First-principles data

VSiSb (P4/nmm), molybdenum incorporated on the vanadium sublattice (Mo$_\text{V}$), sublattice concentration 1/8 by PET-MAD-S 1.6 (machine-learned potential) -> substitution energy 0.28 eV
Zr$_2$TiNi (P4mm) by LDA (remark: doubtful: it includes the strain energy of another functional's geometry) -> energy of formation -0.19 eV per atom
TaCrGe (10-10) (P-62m), 11.6 Å slab by PBEsol -> density of states within about 0.2 eV of the Fermi level 0.624 states/eV per atom, spin polarisation near the Fermi level -9.30 %, largest spin moment on one atom 1.945 μB
ordered Hf$_{0.2}$Ti$_{0.8}$C (C2/m), neutral missing carbon atom (v$_\text{C}$) (next to 2 Hf and 4 Ti), 30-atom supercell, elemental reference states by PET-OMat-S (machine-learned potential) -> defect formation energy 0.52 eV
TaCu$_2$Zn$_3$ (P4/mmm) by r²SCAN+SOC -> density of states within about 0.2 eV of the Fermi level 0.337 states/eV per atom
AgAl (R-3m), cadmium incorporated on the aluminum sublattice (Cd$_\text{Al}$) (next to 3 Ag and 9 Al), sublattice concentration 1/16 by LDA (remark: doubtful: it includes the strain energy of another functional's geometry) -> substitution energy 0.55 eV
AuAlClBr3 (P1), sheet, 2 layers by r²SCAN+D3(BJ) -> cleavage energy 0.21 J/m²
silicon(IV) oxide (C2/m), gallium incorporated on the silicon sublattice (Ga$_\text{Si}$) (site 2 of 3), sublattice concentration 1/12 by r2SCAN -> calculated widest gap near the Fermi level 6.079 eV, calculated gap between filled and empty levels 0.039 eV [experiment: undoped SiO2 (hexagonal, P3121): band gap 8.9 eV (direct)]
WC-type niobium(III) nitride, cobalt incorporated on the niobium sublattice (Co$_\text{Nb}$), sublattice concentration 1/18 by PBEsol -> density of states within about 0.4 eV of the Fermi level 0.210 states/eV per atom
CrGeO4 (I41md) by PET-OMat-S (machine-learned potential) -> lowest optical phonon at the zone centre (negative if imaginary) 142.7 cm⁻¹
SrPtGa3 (Cmcm), (100) surface, 6.3 Å film by MACE-MPA-0 (machine-learned potential) -> surface energy 0.90 J/m²
Hf$_2$Zr$_7$ (P-62m) by PET-OMat-S (machine-learned potential) -> lowest optical phonon at the zone centre (negative if imaginary) 19.23 cm⁻¹
NbV$_4$Fe$_5$ (P4/mmm) by OFR2 -> net moment 0.17 μB per atom
HfZr$_5$VSb$_2$ (Amm2) by PBEsol -> volume 21.0 Å³ per atom
ilmenite NiTiO3 (R-3), Au substituting for Ti, 1 in 8 by SCAN0 -> net spin moment of the cell 15 μB, largest spin moment on one atom 1.770 μB
HgZn2STeSe (Cm) by MACE-MPA-0 (machine-learned potential) -> shear modulus (Hill average) 15.71 GPa, Young's modulus (Hill average) 41.92 GPa, highest zone-centre vibration of the computed cell 272.2 cm⁻¹, energy of mixing from HgZn2SSe2 and HgZn2STe2 in the P3m1 structure 5.191 meV/atom, Poisson's ratio (Hill average) 0.334, longitudinal speed of sound in a polycrystal 3.258 km/s
Sc$_5$Sb$_4$Bi (Immm), neutral scandium self-interstitial (Sc$_\text{i}$), 30-atom simulation cell by PBEsol -> density of states within about 0.4 eV of the Fermi level 0.387 states/eV per atom
Ti$_2$TaP (Cmcm) by HSE06 -> density of states within about 0.4 eV of the Fermi level 0.487 states/eV per atom, shear modulus (Hill average) 101.7 GPa, Young's modulus (Hill average) 259.0 GPa, Poisson's ratio (Hill average) 0.274, longitudinal speed of sound in a polycrystal 6.253 km/s, transverse speed of sound in a polycrystal 3.489 km/s
Ag$_2$HfCl$_6$, neutral missing silver atom (v$_\text{Ag}$) in a sheet, 36-atom simulation cell by r²SCAN+D3(BJ) -> net spin moment of the cell 1 μB, largest spin moment on one atom 0.101 μB
Cu$_4$Al (P2$_1$/m) by TM (remark: doubtful: it includes the strain energy of another functional's geometry) -> energy of formation -0.15 eV per atom
BaPt$_2$Al$_2$ (P4/nmm), neutral missing barium atom (v$_\text{Ba}$), 30-atom simulation cell by HSE06 -> density of states within about 0.4 eV of the Fermi level 0.428 states/eV per atom
Co$_2$Al$_5$ (P6$_3$/mmc), tin incorporated on the aluminum sublattice (Sn$_\text{Al}$) (next to 10 Al and 3 Co), sublattice concentration 1/20 by r²SCAN+rVV10 -> density of states within about 0.4 eV of the Fermi level 0.262 states/eV per atom
Ni2ZrGe2 (P4/nmm), Si substituting for Ge (5-fold site), 1 in 16 by MACE-MPA-0 (machine-learned potential) -> substitution energy -0.63 eV
Zr2Ta2Rh (I4/mmm) by BEEF-vdW -> density of states within about 0.2 eV of the Fermi level 1.004 states/eV per atom
Sb$_2$SeTe$_2$ (Pnma), bismuth incorporated on the selenium sublattice (Bi$_\text{Se}$), sublattice concentration 1/8 by PBEsol -> mean distance from the doped site to its 2 nearest neighbours 2.980 Å, change in volume per atom -1.786 %
BaCuBi (I4$_1$md) by r²SCAN+SOC (remark: doubtful: it includes the strain energy of another functional's geometry) -> energy of formation -0.61 eV per atom
molybdenum(IV) oxide (Fm-3m), phosphorus incorporated on the oxygen sublattice (P$_\text{O}$), sublattice concentration 1/32 by HSE06 (remark: doubtful: it includes the strain energy of another functional's geometry) -> substitution energy 7.95 eV
ordered Cd$_{0.75}$Hg$_{0.25}$O (010) (Pmn2$_1$), 12.7 Å slab by HISS -> calculated smallest direct gap 1.602 eV
Mn$_6$WFe (Amm2) by PBEsol (remark: doubtful) -> density of states within about 0.4 eV of the Fermi level 1.365 states/eV per atom, spin polarisation near the Fermi level 10.52 %, largest spin moment on one atom 2.047 μB
Pd$_3$Ni (100) (I4/mmm), 3.8 Å slab by PBEsol+DMFT -> calculated band gap 0.00 eV
Mg2MnIr5B2 (P4/mbm), Ru substituting for Ir (4-fold site), 1 in 20 by HSE06 (remark: not the ground state) -> substitution energy 0.54 eV
KLi2Sb (Pmmn) by PBEsol -> transverse speed of sound in a polycrystal 2.079 km/s, elastic Debye temperature 229.0 K